Computed values

- zinc-blende GaSb (space group F-43m), interstitial H, charge -1: r2SCAN meta-GGA distance from H to Sb (the 4th to 6th nearest Sb) 3.15 Å, stretching force constant between H and Sb (the 4th to 6th nearest Sb) 0.8 eV/Å²